First-principles data

## La2AuAl7 (space group P4mm), Pb substituting for Al (site 2 of 5), 1 in 28
PBEsol results
DOS within ~0.4 eV of EF: 0.425 states/eV per atom

## LaPtNi2 (space group C2/m, #12), neutral vacant La site (16-fold site), 36-atom cell
r2SCAN results
DOS within ~0.4 eV of EF: 0.686 states/eV per atom
spin polarisation near the Fermi level: -34.07 %
total spin magnetic moment of the cell: 5.73 μ_B
maximum spin magnetic moment on a single atom: 0.501 μ_B

## VRuPtNi (space group Pmmm), Ti substituting for V, 1 in 8
r2SCAN results
DOS within ~0.4 eV of EF: 0.860 states/eV per atom

## FeCo3Ga4 (space group P4/mmm, #123), Al incorporated on the Ga sublattice (next to 4 Co and 4 Fe), 25% Al
PBEsol results
DOS within ~0.4 eV of EF: 0.665 states/eV per atom
spin polarisation near the Fermi level: -12.48 %
total spin magnetic moment of the cell: 0.242 μ_B
maximum spin magnetic moment on a single atom: 0.294 μ_B

## Cd2Pb2P3Sb (space group C2)
r2SCAN results
DOS within ~0.4 eV of EF: 0.080 states/eV per atom

## rock-salt tantalum carbide (space group Fm-3m, #225), Ge incorporated on the C sublattice, 1 in 27
r2SCAN+D3(BJ)-ATM results
DOS within ~0.4 eV of EF: 0.301 states/eV per atom

## YCr2O6 (space group P-31m), Mn substituting for Cr, 1 in 6
PBEsol results
DOS within ~0.4 eV of EF: 0.433 states/eV per atom
spin polarisation near the Fermi level: 99.48 %
total spin magnetic moment of the cell: 10 μ_B
maximum spin magnetic moment on a single atom: 2.399 μ_B

## TaPd2 (space group Immm, #71), In incorporated on the Ta sublattice, 1 in 9
HSE06 results
DOS within ~0.4 eV of EF: 0.433 states/eV per atom

## CaYZn10 (space group Pmmm)
r2SCAN results
DOS within ~0.4 eV of EF: 0.297 states/eV per atom

## SrAuAg2 (space group R3m, #160), Pd incorporated on the Ag sublattice (10-fold site), 1 in 16
PBEsol results
DOS within ~0.4 eV of EF: 0.348 states/eV per atom

## SrSi6 (space group Cmcm, #63), Ni incorporated on the Si sublattice (site 2 of 3), 1 in 36
r2SCAN results
DOS within ~0.4 eV of EF: 0.279 states/eV per atom

## La2Zn5Al3 (space group P-4m2), neutral C interstitial, 30-atom cell
HSE06 results
DOS within ~0.4 eV of EF: 0.336 states/eV per atom